DFT results

When *NH2NH → *NH2N + *H over Ru(10-15) is calculated with rev-vdW-DF2 (remark: this method missed its lab check), the intrinsic activation energy of the surface step, from the adsorbed reactant is 1.19 eV.
When MoOCl4* → MoCl4* + O* on Mo(110) already carrying 10.7 × 10¹⁴ Si adatoms/cm² (1.12 nm² cell) is calculated with rev-vdW-DF2 (remark: this method missed its lab check on clean surfaces' barriers; the surface itself rearranges; an adsorbed state may be short-lived; it may split as it lands; a ligand has nearly left the adsorbed molecule), the intrinsic activation energy of the surface step, from the adsorbed reactant is 0.52 eV.